Calculated properties

Ti7C3N4 in R-3m, Zr substituting for Ti (site 2 of 4), 4.76% Zr | DFT (LDA) | electronic density of states near the Fermi level (within about 0.4 eV) 0.331 states/eV per atom